DFT results

Q: What does hybrid DFT (HSE06) give for interstitial O near the interface of SiO2 on the polar faces of GaN (0.1 Å into the GaN from interface 1, the Ga face, (0001), of GaN against SiO2, bonded to 2 Si at charge 0, bonded to 2 Ga at charge -2) (remark: one site in one model; this method missed its lab check)?
A: The isotropic O-17 hyperfine coupling of the atom with the most spin (charge state -1) is -29.4 MHz.